Computed values

Compound & System & Theory & Remark & Final-state (screening) part of the O 1s shift (relative to the substrate's own line) [eV] \\
\hline
(0001) face of wurtzite-structure ZnO after hydroxylation, carrying 5.6 OH bridges per nm² & surface O atom (bonded to 2 H and Zn; donating 3 H bonds to O; 0.5 Å above the adsorbate-free surface's top heavy atom) beside reacted H2O2 (split into HO2 (on Zn) and H (on O)), surface concentration Γ = 0.92 nm⁻² & r²SCAN ΔSCF on r²SCAN+rVV10 geometries & the slab has an unscreened polarization field; other products may be lower & 1.80 \\